zinc blende GaN with Mg on 16.7% of the cation sites and Zr on 16.7% of the cation sites (stress-free, one quasi-random Ga32Mg8Zr8N48 cell) was studied in r2SCAN (remark: not checked against measurements), where its a-axis lattice constant equals 4.616 angstrom. Within PBEsol, wurtzite AlN doped with 25% Nd on the cation sites (σ = 0, single SQS configuration, Al₃₆Nd₁₂N₄₈) (remark: not checked against measurements) is found to have an a-axis lattice constant of 3.305 angstrom and a c-axis lattice parameter of 5.224 angstrom. Within r2SCAN+rVV10, LaErO₃ (perovskite) (space group Pnma, zero stress, pseudocubic axes with a ≤ b ≤ c) is found to have an a-axis lattice constant of 4.195 angstrom, a b-axis lattice constant of 4.195 angstrom, a c-axis lattice constant of 4.202 angstrom and a V per formula unit of 73.91 Å^3. Within r2SCAN, polar orthorhombic (Pca21) ZrO₂ with Zn on 3.12% of the cation sites and compensating vacancies on 1.56% of the O sites ((001) film, 0% epitaxial strain, one Zr₃₁ZnO₆₃ SQS supercell) (remark: not checked against measurements) is found to have an a-axis lattice constant of 5.280 angstrom, a b lattice parameter of 5.070 angstrom and a c-axis lattice parameter of 5.109 angstrom.